## CH2NCH on Ni-terminated delta-Ni2Si(100) (axes b < a < c)
optB88-vdW//rev-vdW-DF2 results
remark: the same calculation in rev-vdW-DF2 missed its lab check
formation energy (gas-phase references: CH4, NH3, H2): 2.83 eV

## the reaction CHNH* → HCN* + H* on Co(0001)
harmonic transition-state theory on optB88-vdW//rev-vdW-DF2 results
remark: the same calculation in rev-vdW-DF2 missed its lab check on barriers
log10 k_f(200 °C) in s⁻¹: 2.5
log10 k_f(300 °C) in s⁻¹: 4.4
log10 k_f(400 °C) in s⁻¹: 5.8
log10 of the reverse rate constant in s⁻¹ at 300 °C, per site at unit coverages: 0.5

## ferroelectric orthorhombic HfO2, Ta interstitial migration, path: the lowest for long-range travel along one line, charge +2
PBEsol results
remark: depends on the cell's size; not checked against measurements
migration barrier: 2.36 eV

## pristine NiAl(110), surface Al atom (bonded to 6 Ni and 4 Al, and to Co of the adsorbate; level with the adsorbate-free surface's top heavy atom) beside intact adsorbed CoCp(CO)2, surface coverage 1.08 nm⁻²
RPBE ΔSCF on r²SCAN+rVV10 geometries results
remark: its lab check passed, but had no case like this; its calibration, in a metal, may not carry over
Al 2p3/2 core-electron binding energy (CEBE) from E_F on a scale anchored to one measured line: 72.44 eV

## CH3NCH2 adsorbed on Si-terminated MnP-type RhSi(011) (axes b < a < c)
rev-vdW-DF2 results
ΔZPE of adsorption: 0.07 eV
adsorbate net charge from Bader charge analysis: -0.11 e
ΔΦ_ads at an area of 1.58 nm² per adsorbate: -0.89 eV
highest adsorbate normal-mode frequency (harmonic approximation): 3118 cm-1

## the reaction Al(N(CH3)2)Cl2* → Al(N(CH3)2)Cl* + Cl* on Al/Co-terminated CoAl(110)
harmonic transition-state theory on r²SCAN+rVV10//rev-vdW-DF2 results
remark: the same calculation in rev-vdW-DF2 missed its lab check on barriers; the slab's lower magnetic state isn't used
log10 k_f(200 °C) in s⁻¹: 12.1
log10 k_f(300 °C) in s⁻¹: 12.2
log10 k_f(400 °C) in s⁻¹: 12.3
log10 of the reverse rate constant in s⁻¹ at 300 °C, per site at unit coverages: 9.4
log10 γ at 300 °C, γ = reaction probability per gas-surface collision: 0.0

## Ru(0001), with a quarter layer of O in hcp hollows (2×2), reaction Hf(NMe2)4 → Hf(NMe2)3* + NMe2* (dissociative adsorption), 1.01 nm² cell
r²SCAN+rVV10 results
remark: crowded by its periodic images
transition-state interatomic distance of the Hf–N bond broken in the reaction: 3.10 Å
ν_i(TS), lower bound: 60 cm-1

## gas-phase dissociative electron attachment e⁻ + BMe(OH2) → B(OH2)⁻ (as loosely held pieces) + CH3
r²SCAN-D4//ωB97X-D3(BJ) results
remark: not checked against measurements
reaction threshold energy from thermochemistry at 0 K: -2.06 eV

## a-InGaZnO4 at a low density of 4.75 g/cm³, O atom (bonded to 2 In and 1 Ga; 2.72 Å from the defect) at an O vacancy holding one H (charge +1; as H on metal; the missing O was bonded to 1 In, 1 Ga and 1 Zn; nearest metals Zn at 1.8 Å, Ga at 2.2 Å, In at 2.2 Å, Ga at 3.2 Å and Zn at 3.7 Å)
r2SCAN results
remark: such values missed their lab check; a learned potential made the glass
¹⁷O QCC (C_Q): 4.15 MHz
η_Q: 0.29

## CHCHCHCHCHCH2CHC(ads) on Al-terminated CuAl2(001), θ phase
r²SCAN+rVV10//rev-vdW-DF2 results
remark: the same calculation in rev-vdW-DF2 missed its lab check
formation energy relative to CH4(g) and H2(g): 9.22 eV

## gas-phase dissociation MoOCl(OtBu) → MoCl(OtBu) + O
PBE0-D3(BJ)//ωB97X-D3(BJ) results
remark: not checked against measurements
bond dissociation energy (BDE) at 0 K: 6.52 eV

## freestanding Hf0.5Zr0.5O2 membrane with (-111) faces and 5 cation layers, derived from the monoclinic P21/c polymorph, Hf and Zr occupying alternate planes, O adatoms in a peroxide configuration, 4 per side per 44 Å² surface cell
one-shot HSE06 on r²SCAN+rVV10 orbitals and geometries results
remark: not checked against measurements; the k-mesh can miss a band edge
χ (from bulk CBM, face with higher E_vac): 4.18 eV
bulk-based EA of the surface with the lower E_vac: 4.13 eV